Computed values

MACE-MPA-0 (machine-learned potential) run on ordered Mg₀.₅Hg₀.₂₅Zn₀.₂₅S (space group Cm) (remark: without LO-TO splitting) finished: top optical phonon = 320 cm⁻¹
PET-OMat-S (machine-learned potential) run on Cr1 Ir1 Ti1 Zn1 (space group F4̄3m) (remark: without LO-TO splitting) finished: top optical phonon = 258 cm⁻¹
rVV10 run on C4H11NO2Te (space group Pmn21), at 6 GPa (remark: without LO-TO splitting) finished: top optical phonon = 3279 cm⁻¹
PET-OMat-S (machine-learned potential) run on NiAg5In4 (space group C2/m) (remark: without LO-TO splitting) finished: top optical phonon = 208 cm⁻¹
PET-MAD-S 1.6+D3(BJ) (machine-learned potential) run on ordered Mg₀.₂₅Zn₀.₇₅Se₀.₂₅Te₀.₇₅ (space group R3m) (remark: without LO-TO splitting) finished: top optical phonon = 290 cm⁻¹
MACE-MPA-0 (machine-learned potential) run on Au4 Mg3 Ta1 (space group P4/mmm) (remark: without LO-TO splitting) finished: top optical phonon = 252 cm⁻¹
PET-OMat-S (machine-learned potential) run on Cu1 In1 Sn1 (space group R3̄m) (remark: without LO-TO splitting) finished: top optical phonon = 143 cm⁻¹
MACE-MPA-0 (machine-learned potential) run on ZrPdGe2 (space group P4/nmm) (remark: without LO-TO splitting) finished: top optical phonon = 230 cm⁻¹